RPBE//r²SCAN+rVV10 run on Cl-covered Rh(100) at a coverage of 20.9 Cl atoms/nm², starting from the clean surface, reaction HCl(g) → Cl(surface) + 1/2 H2(g), 1.15 nm² cell (remark: r2SCAN+rVV10 missed its lab check; a rebuilt layer, which a real surface needn't reach; r2SCAN+rVV10's magnetism here may be an artefact) finished: mean energy of reaction for building up this coverage from zero = 0.18 eV